Within PET-OMAD-S (machine-learned potential), CaMg₅P₄ (P3̄m1) is found to have a bulk modulus B of 58 GPa.
CMgTi₂ (R3m) was studied in DFT (PBEsol), where its bulk modulus B equals 101 GPa.